Calculated properties

[a mean-field microkinetic model on optB88-vdW//rev-vdW-DF2 (worse than guessing on published processes)] Rh thermal ALD on Rh(111) with an (EtCp)Rh(cod)–O2–CH3OH pulsing sequence, doses: 10 Pa for 2 s then 100 Pa for 10 s then 100 Pa for 10 s, with 5 s purges, cod: 1,5-cyclooctadiene (remark: this model missed its lab check; the model has no sink for the precursor's carbon, so any that stays limits growth; no growth of Rh, with solid C favoured; that may be false, as this functional puts deposition too far uphill): net growth per cycle (GPC) of Rh at 100 °C = 0.00 atoms/nm²
[a mean-field microkinetic model on optB88-vdW//rev-vdW-DF2 (worse than guessing on published processes)] thermal atomic layer deposition of RhSi from RhH(PF3)4 and then SiH4 on the silicon-terminated RhSi(011) surface (MnP structure, b < a < c), doses: 10 Pa for 2 s then 100 Pa for 10 s, with 5 s purges (remark: this model missed its lab check; growth from the precursor alone may be false; self-limited growth, with solid SiP favoured): net growth per cycle (GPC) of Rh at 400 °C = 0.47 atoms/nm², net growth per cycle (GPC) of Si at 400 °C = 0.63 atoms/nm²